First-principles data

Within r2SCAN, Sr2HfNbO6 [P4/mmm] is found to have a DOS within ~0.4 eV of E_F of 0.203 states/eV per atom.

Within r2SCAN+D3(BJ), TiPt2S2Se4 [Cm] is found to have a m_h* (harmonic average over directions) of 0.830 m₀.

A neutral vacancy on the P sublattice (site 4 of 4) in Al3P2As [P1] (24-atom supercell) was studied in PBE (remark: doubtful: the moment doesn't fit the electron count, so bands are partly filled on this k-mesh), where its calculated widest gap in the density of states around E_F equals 0.262 eV and its calculated HOMO-LUMO gap equals 0.000 eV.

Within PET-OMat-S+D3(BJ) (machine-learned potential), HfZrS4 [P21/m] is found to have a volume of 21.7 A^3/atom.

Within PBEsol, TaNbC2(11-20) surface [R-3m] (9.5 Å slab) (remark: doubtful: it includes the strain energy of another functional's geometry) is found to have a γ_surf of 3.51 J m⁻².

The (100) surface of monoclinic InGaO3 [C2/m] (12.7 Å film) was studied in PBEsol, where its mean nearest-neighbour (NN) spacing equals 1.908 Å, its geometric slab thickness excluding atomic radii equals 10.64 Å and its shortest interatomic distance equals 1.826 Å.

TiHfGe2Si2 [F222] was studied in PBEsol, where its volume equals 15.6 A^3/atom.

3R-NbS2 [R3m] was studied in PBE+D3(BJ), where its volume equals 18.4 A^3/atom.